Simulation summary

FeCo4Pt (P6/mmm), +1.5% shear strain between [0001] and [11-20]
functional: EAM (force field)
energy relative to the unstrained cell: 0.264 meV/atom
shear stress: 0.486 GPa

Ga2Al2BAs5 (R3m), -3.6% uniaxial strain along [0001]
functional: SevenNet-0 (machine-learned potential)
energy relative to the unstrained cell: 9.520 meV/atom
uniaxial stress, positive in tension: -3.923 GPa